Calculated properties

Q: What does BEEF-vdW on rescaled rev-vdW-DF2 geometries give for inward hopping of N at the Rh (100) facet (1.7 N nm⁻², initial state: lowest-energy site ≤ 2.15 Å deep, final state: lowest-energy site 2.15–4.3 Å deep)?
A: The overall barrier height excluding zero-point energy is 1.83 eV.

Q: What does DD-PBE0 give for N on O's site in amorphous In-Ga-Zn oxide (In:Ga:Zn = 1:4:1) (at an O site originally bonded to Ga at 1.80 Å, Ga at 1.81 Å, Ga at 2.03 Å) (remark: a learned potential made the glass; not checked against measurements, and a related check on crystals missed; one site in one model)?
A: The energy change on filling the oxygen vacancy from ½N2 (charge 0 before and -1 after, Fermi level at the conduction band edge, negative if favourable) is 0.51 eV and the energy change on filling the oxygen vacancy from ½N2 (charge +2 before and -1 after, Fermi level at the conduction band edge, negative if favourable) is -2.80 eV.

Task: estimate the r²SCAN result for a freestanding 1.17-nm-thick (11-20)-oriented thin film of tantalum nitride (space group P-6m2) (8 monolayers) (remark: this method missed its lab check on elements' work functions; magnetic here, unlike the bulk, perhaps spuriously).
Answer: electron work function 4.25 eV

Q: What does HSE06-D3(BJ) on r2SCAN+rVV10 geometries give for a bilayer of α-In2Se3 (fourfold side down) in AbBcA CaAbC stacking (stacking sequence read from the bottom up, capital letters denote anions) (remark: not checked against measurements; a layer's own planes slip at some shifts, so it may keep its form only by symmetry; sensitive to the layer spacing, which this method didn't relax)?
A: The energy relative to AbBcA BcCaB stacking is 12.75 meV per unit cell.

Q: What does r2SCAN+rVV10 give for a C atom (bonded to O, and to Ir of the surface) of intact adsorbed Mo(CO)6 on (2×2)-O_fcc/Ir(111) at θ_O = 0.25 (surface coverage 0.98 nm⁻²) (remark: partly dissociated, with a bond stretched by over 18%; at best metastable, as a reacted form is lower; a bond of the surface opens)?
A: The C–O bond length is 1.18 Å, the length of the C-Ir bond to the substrate is 1.80 Å and the height above the topmost non-hydrogen atom of the adsorbate-free surface is 0.8 Å.

Q: What does transition-state theory on r2SCAN+rVV10 give for the reaction [C2H3O2]* + MoF6 → F* + [C2H3O2]MoF5* at a full inhibitor layer of acetic acid (bound by AcOH → C2H3O2* + ½ H2; 7.4 per nm²) on clean W(110) (1.48 nm² slab cell, gas phase at 10 Pa) (remark: not checked against measurements; each molecule is taken to wait as the bound ion; with estimated vibrations)?
A: The base-10 logarithm of the reverse rate coefficient in s⁻¹ at 400 °C is -4.6 and the log10 of the reaction probability per impingement at T = 400 °C is -15.5.

Q: What does LAK on r2SCAN geometries give for an O atom (bonded to 2 In, 1 Ga and 1 Zn; 3.87 Å from the defect) at an O vacancy holding one H (charge +1; as H on metal; the missing O was bonded to 3 In and 1 Ga; nearest metals Ga at 1.9 Å, In at 2.2 Å, In at 2.4 Å, In at 2.5 Å and Ga at 3.4 Å) in amorphous mixed oxide of indium, gallium and zinc in the atomic proportions 2:1:2 (remark: such values missed their lab check; a learned potential made the glass)?
A: The C_Q (e²qQ/h) of ¹⁷O is 0.92 MHz.

Q: What does RPBE on rescaled r2SCAN geometries give for a freestanding 0.68-nm-thick (110)-oriented thin film of molybdenum disilicide (space group I4/mmm) (thickness: 3 atomic layers, top-side adsorbate: ordered Cl at 5.6 atoms/nm², temperature: 300 K, transport direction: [1-1-1]) (remark: not checked against measurements)?
A: The ballistic-limit G/W (chemical potential shift Δμ = -0.2 eV) is 3.50 G₀/nm, the ballistic-limit G/W (chemical potential shift Δμ = -0.1 eV) is 4.86 G₀/nm, the ballistic-limit G/W (chemical potential shift Δμ = +0.1 eV) is 4.21 G₀/nm and the ballistic-limit G/W (chemical potential shift Δμ = +0.2 eV) is 3.82 G₀/nm.